DFT results

[r2SCAN] LiBO2 in Pna2_1, no. 33: net magnetic moment μ = 0.00 μB/atom